First-principles data

Calculations on the first intermediate in the aqueous cleavage of the Si-O bond of Si(OH)F2-OH by water (helped by H3PO4) (3 further explicit waters, etchant at 1 mol/L, associative path; at this point: adduct) with ωB97M-V/SMD//B3LYP-D4 yield a Wiberg bond index (WBI) for the Si-O bond to the departing group of 0.71, an intrinsic atomic orbital (IAO) charge on the Si center of 1.99 e and an IAO charge on the leaving O of -0.88 e. With ωB97M-V//ωB97X-D3(BJ), we obtain for gaseous WBr6 (name: tungsten hexabromide) (remark: not checked against measurements) an electron affinity (adiabatic) of 4.57 eV. With r2SCAN on HSE06 geometries, we obtain for a Si–C defect pair (Si$_\text{Hf}$–C$_\text{O}$) in polar orthorhombic hafnia [Pca2$_{1}$, orthorhombic] (charge -1, spin 1/2, on the O site with 4 Hf at a mean 2.18 Å, about C1 symmetry, nucleus: O with 4 Hf at 2.11 to 2.29 Å, 2.75 Å from the atom with the most spin) (remark: this charge is never the stable one; the electron may be partly the host's own) a Voronoi spin population of the atom of 0.034 electrons. Calculations on polar orthorhombic (Pca21) HfO$_{2}$ with Ce on 6.25% of the cation sites ((001) film at +1% biaxial strain, one quasi-random Hf30Ce2O64 cell, lowest unconstrained path found for polarization reversal in 32 formula units) with r2SCAN (remark: not checked against measurements; its saddle is one of uniform reversal) yield a barrier height for polarization switching of 23.0 meV per formula unit.